HSE gives Sr₂CaP₂ (Cmc2₁, orthorhombic) a computed band gap of 2.11 eV. r²SCAN gives TiMoCr4 (F-43m) a computed band gap of 0.00 eV.